Calculated properties

The point defect Va_Al in theta-alumina (on the Al site with 4 O neighbours at a mean 1.77 Å, net spin 3 μB at charge 0 and 2 μB at charge -1) was studied in HSE (remark: the spin is unsure; from an extrapolated curve; such values missed their lab check), where its reorganisation energy λ for q = 0, starting at the q = -1 equilibrium geometry equals 1.22 eV and its Huang–Rhys factor in charge state 0, starting from the geometry of charge state -1 equals 19.
The point defect Pd_Al in w-aluminum nitride (net spin 2 μB at charge -1 and 1 μB at charge -2) was studied in HSE (remark: such values missed their lab check), where its reorganisation energy λ for q = -1, starting at the q = -2 equilibrium geometry equals 0.65 eV, its Huang–Rhys factor in charge state -1, starting from the geometry of charge state -2 equals 12, its energy of the effective phonon mode at charge -1, 1D configuration coordinate for the -1/-2 transition equals 45 meV, its reorganisation energy λ for q = -2, starting at the q = -1 equilibrium geometry equals 0.63 eV, its Huang–Rhys factor in charge state -2, starting from the geometry of charge state -1 equals 12 and its energy of the effective phonon mode at charge -2, 1D configuration coordinate for the -1/-2 transition equals 41 meV.
Within DD-r2SCAN, the Va_Ga-N_O complex in β-gallium oxide (space group C2/m) (on the Ga site with 4 O neighbours at a mean 1.84 Å and the O site with 3 Ga neighbours at a mean 1.87 Å, net spin 2 μB at charge 0 and 1 μB at charge -1) (remark: one charge is never the lowest (negative U); such values missed their lab check) is found to have a reorganisation energy λ for q = 0, starting at the q = -1 equilibrium geometry of 1.72 eV, a Huang–Rhys factor in charge state 0, starting from the geometry of charge state -1 of 62, an energy of the effective phonon mode at charge 0, 1D configuration coordinate for the 0/-1 transition of 25 meV, a reorganisation energy λ for q = -1, starting at the q = 0 equilibrium geometry of 1.74 eV, a Huang–Rhys factor in charge state -1, starting from the geometry of charge state 0 of 55 and an energy of the effective phonon mode at charge -1, 1D configuration coordinate for the 0/-1 transition of 28 meV.
Within r²SCAN, the F_i-Sn_Si complex in diamond cubic silicon (space group Fd-3m) (net spin 0 μB at charge +1 and 1 μB at charge 0, in a metastable form at charge +1) (remark: it has rearranged away from the named sites; one charge is never the lowest (negative U); the pair isn't bound at some charges; from an extrapolated curve; such values missed their lab check) is found to have a reorganisation energy λ for q = 0, starting at the q = +1 equilibrium geometry of 0.04 eV and a Huang–Rhys factor in charge state 0, starting from the geometry of charge state +1 of 4.9.
Within HISS, the C_Si-C_Si complex in β-silicon nitride (net spin 1 μB at charge -1 and 0 μB at charge -2, in a metastable form at charge -1) (remark: one charge is never the lowest (negative U); such values missed their lab check) is found to have a reorganisation energy λ for q = -1, starting at the q = -2 equilibrium geometry of 0.95 eV, a Huang–Rhys factor in charge state -1, starting from the geometry of charge state -2 of 11, an energy of the effective phonon mode at charge -1, 1D configuration coordinate for the -1/-2 transition of 77 meV, a reorganisation energy λ for q = -2, starting at the q = -1 equilibrium geometry of 0.99 eV, a Huang–Rhys factor in charge state -2, starting from the geometry of charge state -1 of 11 and an energy of the effective phonon mode at charge -2, 1D configuration coordinate for the -1/-2 transition of 84 meV.
Zr on Si's site next to Zr on Si's site in alpha-quartz SiO2 (space group P3221) (net spin 0 μB at charge 0 and 1 μB at charge -1, in a metastable form at charge 0) was studied in r²SCAN (remark: the same atoms are lower as another defect; the pair isn't bound at some charges; such values missed their lab check), where its reorganisation energy λ for q = 0, starting at the q = -1 equilibrium geometry equals 1.78 eV, its Huang–Rhys factor in charge state 0, starting from the geometry of charge state -1 equals 69, its energy of the effective phonon mode at charge 0, 1D configuration coordinate for the 0/-1 transition equals 22 meV, its energy of the effective phonon mode at charge -1, 1D configuration coordinate for the 0/-1 transition equals 28 meV and its emission bandwidth at 0 K for hole capture by a center of charge -1 equals 0.62 eV.
Within r²SCAN, the point defect Se_O in monoclinic zirconia (space group P2_1/c) (on the O site with 3 Zr neighbours at a mean 2.09 Å, net spin 0 μB at charge +4 and 1 μB at charge +3, in a metastable form at charge +4) (remark: it has rearranged away from the named sites; one charge is never the lowest (negative U); such values missed their lab check) is found to have a reorganisation energy λ for q = +4, starting at the q = +3 equilibrium geometry of 1.68 eV, a Huang–Rhys factor in charge state +4, starting from the geometry of charge state +3 of 33, an energy of the effective phonon mode at charge +4, 1D configuration coordinate for the +4/+3 transition of 48 meV, a reorganisation energy λ for q = +3, starting at the q = +4 equilibrium geometry of 1.56 eV, a Huang–Rhys factor in charge state +3, starting from the geometry of charge state +4 of 65 and an energy of the effective phonon mode at charge +3, 1D configuration coordinate for the +4/+3 transition of 21 meV.
Within HSE, the point defect Re_In in bixbyite indium oxide (space group Ia-3) (on the In site with 6 O neighbours at a mean 2.18 Å, net spin 2 μB at charge +2 and 3 μB at charge +1, in a metastable form at charge +2) (remark: such values missed their lab check) is found to have a reorganisation energy λ for q = +2, starting at the q = +1 equilibrium geometry of 0.90 eV, a Huang–Rhys factor in charge state +2, starting from the geometry of charge state +1 of 18, an energy of the effective phonon mode at charge +2, 1D configuration coordinate for the +2/+1 transition of 47 meV, a reorganisation energy λ for q = +1, starting at the q = +2 equilibrium geometry of 0.94 eV, a Huang–Rhys factor in charge state +1, starting from the geometry of charge state +2 of 19 and an energy of the effective phonon mode at charge +1, 1D configuration coordinate for the +2/+1 transition of 46 meV.
Within HISS, In on Hf's site in HfO2 (space group Pca21) (net spin 0 μB at charge -1 and 1 μB at charge -2) (remark: one charge is never the lowest (negative U); from an extrapolated curve; such values missed their lab check) is found to have a reorganisation energy λ for q = -2, starting at the q = -1 equilibrium geometry of 1.04 eV and a Huang–Rhys factor in charge state -2, starting from the geometry of charge state -1 of 26.
Within DD-r2SCAN, the point defect Au_Ga in ZB gallium arsenide (net spin 2 μB at charge 0 and 1 μB at charge -1) (remark: the spin is unsure; such values missed their lab check) is found to have a reorganisation energy λ for q = 0, starting at the q = -1 equilibrium geometry of 0.10 eV, a Huang–Rhys factor in charge state 0, starting from the geometry of charge state -1 of 8.4, an energy of the effective phonon mode at charge 0, 1D configuration coordinate for the 0/-1 transition of 11 meV, a reorganisation energy λ for q = -1, starting at the q = 0 equilibrium geometry of 0.11 eV, a Huang–Rhys factor in charge state -1, starting from the geometry of charge state 0 of 8.7 and an energy of the effective phonon mode at charge -1, 1D configuration coordinate for the 0/-1 transition of 11 meV.
Within DD-r2SCAN, the point defect Zn_Ge in tetragonal germanium dioxide (net spin 1 μB at charge -1 and 0 μB at charge -2) (remark: such values missed their lab check) is found to have a reorganisation energy λ for q = -1, starting at the q = -2 equilibrium geometry of 0.73 eV, a Huang–Rhys factor in charge state -1, starting from the geometry of charge state -2 of 10, an energy of the effective phonon mode at charge -1, 1D configuration coordinate for the -1/-2 transition of 60 meV, a reorganisation energy λ for q = -2, starting at the q = -1 equilibrium geometry of 0.79 eV, a Huang–Rhys factor in charge state -2, starting from the geometry of charge state -1 of 11 and an energy of the effective phonon mode at charge -2, 1D configuration coordinate for the -1/-2 transition of 65 meV.
Within HISS, the H_i-Cl_C complex in 4H-silicon carbide (space group P6_3mc) (on the quasi-cubic site of C, net spin 0 μB at charge +2 and 1 μB at charge +1) (remark: such values missed their lab check) is found to have a reorganisation energy λ for q = +2, starting at the q = +1 equilibrium geometry of 0.80 eV, a Huang–Rhys factor in charge state +2, starting from the geometry of charge state +1 of 15, an energy of the effective phonon mode at charge +2, 1D configuration coordinate for the +2/+1 transition of 50 meV, a reorganisation energy λ for q = +1, starting at the q = +2 equilibrium geometry of 0.49 eV, a Huang–Rhys factor in charge state +1, starting from the geometry of charge state +2 of 9.8 and an energy of the effective phonon mode at charge +1, 1D configuration coordinate for the +2/+1 transition of 45 meV.
The Va_O-Mg_Hf complex in HZO (space group Pc) (on the O site with 2 Hf + 1 Zr neighbours at a mean 2.11 Å, net spin 1 μB at charge +1 and 0 μB at charge 0) was studied in DD-r2SCAN (remark: one charge is never the lowest (negative U); from an extrapolated curve; such values missed their lab check), where its reorganisation energy λ for q = +1, starting at the q = 0 equilibrium geometry equals 1.33 eV and its Huang–Rhys factor in charge state +1, starting from the geometry of charge state 0 equals 34.
F on N's site next to Ge on Ga's site in wurtzite GaN (space group P63mc) (net spin 0 μB at charge +3 and 1 μB at charge +2) was studied in r²SCAN (remark: one charge is never the lowest (negative U); the pair isn't bound at some charges; such values missed their lab check), where its reorganisation energy λ for q = +3, starting at the q = +2 equilibrium geometry equals 1.28 eV.
Within r²SCAN, the point defect Va_Ca in cubic calcium fluoride (net spin 1 μB at charge -1 and 0 μB at charge -2) (remark: from an extrapolated curve; such values missed their lab check) is found to have a reorganisation energy λ for q = -1, starting at the q = -2 equilibrium geometry of 0.86 eV and a Huang–Rhys factor in charge state -1, starting from the geometry of charge state -2 of 18.
Within r²SCAN, the point defect Sb_Si in sinoite (disilicon dinitride oxide) (net spin 0 μB at charge +1 and 1 μB at charge 0) (remark: such values missed their lab check) is found to have a reorganisation energy λ for q = +1, starting at the q = 0 equilibrium geometry of 1.63 eV, a Huang–Rhys factor in charge state +1, starting from the geometry of charge state 0 of 55, an energy of the effective phonon mode at charge +1, 1D configuration coordinate for the +1/0 transition of 26 meV, a reorganisation energy λ for q = 0, starting at the q = +1 equilibrium geometry of 1.64 eV, a Huang–Rhys factor in charge state 0, starting from the geometry of charge state +1 of 47 and an energy of the effective phonon mode at charge 0, 1D configuration coordinate for the +1/0 transition of 31 meV.
The point defect Pd_Ge in germanium-I (net spin 1 μB at charge +1 and 0 μB at charge 0) was studied in r²SCAN (remark: the spin is unsure; one charge would lose its carrier to a band; such values missed their lab check), where its reorganisation energy λ for q = +1, starting at the q = 0 equilibrium geometry equals 0.06 eV, its Huang–Rhys factor in charge state +1, starting from the geometry of charge state 0 equals 7.3, its energy of the effective phonon mode at charge +1, 1D configuration coordinate for the +1/0 transition equals 8 meV, its reorganisation energy λ for q = 0, starting at the q = +1 equilibrium geometry equals 0.02 eV, its Huang–Rhys factor in charge state 0, starting from the geometry of charge state +1 equals 3.5 and its energy of the effective phonon mode at charge 0, 1D configuration coordinate for the +1/0 transition equals 7 meV.
Within DD-r2SCAN, the point defect Os_Ti in tetragonal strontium titanate (space group I4/mcm) (net spin 1 μB at charge -1 and 0 μB at charge -2) (remark: depends on the cell's size; may include a distortion of the host itself; such values missed their lab check) is found to have a reorganisation energy λ for q = -1, starting at the q = -2 equilibrium geometry of 0.54 eV, a Huang–Rhys factor in charge state -1, starting from the geometry of charge state -2 of 12, an energy of the effective phonon mode at charge -1, 1D configuration coordinate for the -1/-2 transition of 27 meV, a reorganisation energy λ for q = -2, starting at the q = -1 equilibrium geometry of 0.55 eV, a Huang–Rhys factor in charge state -2, starting from the geometry of charge state -1 of 12 and an energy of the effective phonon mode at charge -2, 1D configuration coordinate for the -1/-2 transition of 26 meV.